Calculated properties

Calculations on Cu$_{2}$SiO$_{3}$ (space group Cmc2$_{1}$) with Boltzmann equation in r²SCAN yield a fractional contribution of intermode tunnelling to κ$_{ph}$ at T = 300 K from the phonon Boltzmann equation in r2SCAN of 9.65 %, a lattice thermal conductivity anisotropy κ$_{max}$/κ$_{min}$ at 300 K (r2SCAN) of 1.7, a minimum over directions of the r2SCAN lattice thermal conductivity (LTC) at 300 K of 2.84 W m-1 K-1, a mean relative phonon linewidth at 300 K (r2SCAN) of 2.8 % and an average κ$_{L}$ at 300 K (BTE, r2SCAN) of 3.68 W m-1 K-1.
Calculations on orthorhombic BeSiN$_{2}$ with Boltzmann equation in r²SCAN yield a fractional contribution of intermode tunnelling to κ$_{ph}$ at T = 300 K from the phonon Boltzmann equation in r2SCAN of 0.16 %, a max/min LTC anisotropy at 300 K (DFT-r2SCAN + BTE) of 1.04, a lattice contribution to the thermal conductivity along the least conducting axis at 300 K, calculated by solving the BTE with the r²SCAN functional of 140.83 W m-1 K-1, a r2SCAN Boltzmann-equation mean phonon linewidth relative to frequency at 300 K of 0.16 % and a r²SCAN-calculated mean κ$_{ph}$ at 300 K of 144.46 W m-1 K-1.
Calculations on In$_{2}$AlSb$_{3}$ (space group I$\bar{4}$m2) with Boltzmann equation in r²SCAN+rVV10 yield a fractional contribution of intermode tunnelling to κ$_{ph}$ at T = 300 K from the phonon Boltzmann equation in r2SCAN of 0.62 %, a r2SCAN+rVV10 anisotropy ratio (max/min) of the lattice thermal conductivity at 300 K of 1.7, a smallest principal value of the lattice thermal conductivity tensor at 300 K from r²SCAN with van der Waals interactions of 8.02 W m-1 K-1, a mean relative phonon linewidth at 300 K (dispersion-corrected r2SCAN) of 0.8 % and an average κ$_{L}$ at 300 K (BTE, r2SCAN) of 11.76 W m-1 K-1.
With Boltzmann equation in r²SCAN, we obtain for SrLaCuS$_{3}$ (space group Pnma) a fractional contribution of intermode tunnelling to κ$_{ph}$ at T = 300 K from the phonon Boltzmann equation in r2SCAN of 9.88 %, a max/min LTC anisotropy at 300 K (DFT-r2SCAN + BTE) of 1.39, a lattice contribution to the thermal conductivity along the least conducting axis at 300 K, calculated by solving the BTE with the r²SCAN functional of 2.01 W m-1 K-1, a r2SCAN Boltzmann-equation mean phonon linewidth relative to frequency at 300 K of 2.81 % and a r²SCAN-calculated mean κ$_{ph}$ at 300 K of 2.32 W m-1 K-1.
Calculations on Ti$_{2}$SnO$_{6}$ (space group P$\bar{3}$1m) with Boltzmann equation in r²SCAN yield a fractional contribution of intermode tunnelling to κ$_{ph}$ at T = 300 K from the phonon Boltzmann equation in r2SCAN of 7.66 %, a max/min LTC anisotropy at 300 K (DFT-r2SCAN + BTE) of 1.04, a lattice contribution to the thermal conductivity along the least conducting axis at 300 K, calculated by solving the BTE with the r²SCAN functional of 7.93 W m-1 K-1, a mean relative phonon linewidth at 300 K (r2SCAN) of 5.5 % and a r²SCAN-calculated mean κ$_{ph}$ at 300 K of 8.17 W m-1 K-1.
With Boltzmann equation in r²SCAN+rVV10, we obtain for Zn$_{3}$Te$_{2}$Se (space group Cc) a fractional contribution of intermode tunnelling to κ$_{ph}$ at T = 300 K from the phonon Boltzmann equation in r2SCAN of 1.55 %, a max/min LTC anisotropy at 300 K (DFT-r2SCAN + BTE) of 1.14, a lattice contribution to the thermal conductivity along the least conducting axis at 300 K, calculated by solving the BTE with the r²SCAN functional of 10.03 W m-1 K-1, a r2SCAN Boltzmann-equation mean phonon linewidth relative to frequency at 300 K of 0.94 % and an average κ$_{L}$ at 300 K (BTE, r2SCAN) of 10.76 W m-1 K-1.
Calculations on Sn3Ge4Si (space group C2) with Boltzmann equation in r²SCAN+rVV10 yield a fractional contribution of intermode tunnelling to κ$_{ph}$ at T = 300 K from the phonon Boltzmann equation in r2SCAN of 1.00 %, a max/min LTC anisotropy at 300 K (DFT-r2SCAN + BTE) of 1.06, a lattice contribution to the thermal conductivity along the least conducting axis at 300 K, calculated by solving the BTE with the r²SCAN functional of 17.97 W m-1 K-1, a r2SCAN Boltzmann-equation mean phonon linewidth relative to frequency at 300 K of 0.50 % and a direction-averaged lattice thermal conductivity κ$_{L}$ at 300 K from dispersion-corrected r2SCAN of 18.4 W m-1 K-1.
Calculations on HfSnO$_{4}$ (space group Pmmm) with Boltzmann equation in r²SCAN yield a fractional contribution of intermode tunnelling to κ$_{ph}$ at T = 300 K from the phonon Boltzmann equation in r2SCAN of 1.33 %, a max/min LTC anisotropy at 300 K (DFT-r2SCAN + BTE) of 1.82, a lattice contribution to the thermal conductivity along the least conducting axis at 300 K, calculated by solving the BTE with the r²SCAN functional of 20.46 W m-1 K-1, a r2SCAN Boltzmann-equation mean phonon linewidth relative to frequency at 300 K of 1.07 %, an average κ$_{L}$ at 300 K (BTE, r2SCAN) of 26.86 W m-1 K-1 and an isotropically averaged lattice contribution to the thermal conductivity for a crystallite size of 20 nm at 300 K (DFT, r2SCAN) of 8.7 W m-1 K-1.
With Boltzmann equation in r²SCAN, we obtain for MgZnS$_{2}$ (space group P$\bar{4}$m2) a fractional contribution of intermode tunnelling to κ$_{ph}$ at T = 300 K from the phonon Boltzmann equation in r2SCAN of 0.53 %, a max/min LTC anisotropy at 300 K (DFT-r2SCAN + BTE) of 1.26, a lattice contribution to the thermal conductivity along the least conducting axis at 300 K, calculated by solving the BTE with the r²SCAN functional of 15.03 W m-1 K-1, a r2SCAN Boltzmann-equation mean phonon linewidth relative to frequency at 300 K of 0.96 % and a r²SCAN-calculated mean κ$_{ph}$ at 300 K of 17.61 W m-1 K-1.
With Boltzmann equation in r²SCAN, we obtain for La2Ti2O7 (space group P21) a fractional contribution of intermode tunnelling to κ$_{ph}$ at T = 300 K from the phonon Boltzmann equation in r2SCAN of 46.59 %, a lattice thermal conductivity anisotropy κ$_{max}$/κ$_{min}$ at 300 K (r2SCAN) of 2.1, a minimum over directions of the r2SCAN lattice thermal conductivity (LTC) at 300 K of 1.11 W m-1 K-1, a mean relative phonon linewidth at 300 K (r2SCAN) of 3.7 % and an average κ$_{L}$ at 300 K (BTE, r2SCAN) of 1.86 W m-1 K-1.
With Boltzmann equation in r²SCAN+rVV10, we obtain for β-GeS$_{2}$ a fractional contribution of intermode tunnelling to κ$_{ph}$ at T = 300 K from the phonon Boltzmann equation in r2SCAN of 15.00 %, a max/min LTC anisotropy at 300 K (DFT-r2SCAN + BTE) of 3.37, a lattice contribution to the thermal conductivity along the least conducting axis at 300 K, calculated by solving the BTE with the r²SCAN functional of 0.47 W m-1 K-1, a r2SCAN Boltzmann-equation mean phonon linewidth relative to frequency at 300 K of 1.40 % and a direction-averaged lattice thermal conductivity κ$_{L}$ at 300 K from dispersion-corrected r2SCAN of 1.2 W m-1 K-1.
With Boltzmann equation in r²SCAN+rVV10, we obtain for AuAlSnTe4 (space group Imma) a fractional contribution of intermode tunnelling to κ$_{ph}$ at T = 300 K from the phonon Boltzmann equation in r2SCAN of 18.68 % and a r2SCAN Boltzmann-equation mean phonon linewidth relative to frequency at 300 K of 4.89 %.
Calculations on Zn$_{2}$Si$_{2}$As$_{3}$P (space group C2) with Boltzmann equation in r²SCAN yield a fractional contribution of intermode tunnelling to κ$_{ph}$ at T = 300 K from the phonon Boltzmann equation in r2SCAN of 0.28 %, a max/min LTC anisotropy at 300 K (DFT-r2SCAN + BTE) of 1.11, a lattice contribution to the thermal conductivity along the least conducting axis at 300 K, calculated by solving the BTE with the r²SCAN functional of 19.83 W m-1 K-1, a r2SCAN Boltzmann-equation mean phonon linewidth relative to frequency at 300 K of 0.65 % and a r²SCAN-calculated mean κ$_{ph}$ at 300 K of 20.8 W m-1 K-1.
With Boltzmann equation in r²SCAN+rVV10, we obtain for 2H-WS2 (space group P63/mmc) a fractional contribution of intermode tunnelling to κ$_{ph}$ at T = 300 K from the phonon Boltzmann equation in r2SCAN of 0.02 %, a max/min LTC anisotropy at 300 K (DFT-r2SCAN + BTE) of 52.30, a lattice contribution to the thermal conductivity along the least conducting axis at 300 K, calculated by solving the BTE with the r²SCAN functional of 3.85 W m-1 K-1, a r2SCAN Boltzmann-equation mean phonon linewidth relative to frequency at 300 K of 0.13 % and a direction-averaged lattice thermal conductivity κ$_{L}$ at 300 K from dispersion-corrected r2SCAN of 136.0 W m-1 K-1. As measured, WS2 (P63/mmc) has a thermal conductivity of 53 W/(m K) (bilayer).
Calculations on Si2Te3 (space group C2/c) with Boltzmann equation in r²SCAN+rVV10 (remark: relaxed again to an a axis 8% shorter than its try's) yield a fractional contribution of intermode tunnelling to κ$_{ph}$ at T = 300 K from the phonon Boltzmann equation in r2SCAN of 1.63 %, a max/min LTC anisotropy at 300 K (DFT-r2SCAN + BTE) of 9.92, a lattice contribution to the thermal conductivity along the least conducting axis at 300 K, calculated by solving the BTE with the r²SCAN functional of 0.65 W m-1 K-1, a r2SCAN Boltzmann-equation mean phonon linewidth relative to frequency at 300 K of 0.94 % and an average κ$_{L}$ at 300 K (BTE, r2SCAN) of 2.62 W m-1 K-1.
Calculations on LiLu$_{2}$AgMg$_{8}$S$_{12}$ (space group Pm) with Boltzmann equation in r²SCAN yield a fractional contribution of intermode tunnelling to κ$_{ph}$ at T = 300 K from the phonon Boltzmann equation in r2SCAN of 45.00 %, a max/min LTC anisotropy at 300 K (DFT-r2SCAN + BTE) of 2.36, a lattice contribution to the thermal conductivity along the least conducting axis at 300 K, calculated by solving the BTE with the r²SCAN functional of 0.69 W m-1 K-1, a mean relative phonon linewidth at 300 K (r2SCAN) of 6.5 % and a r²SCAN-calculated mean κ$_{ph}$ at 300 K of 1.16 W m-1 K-1.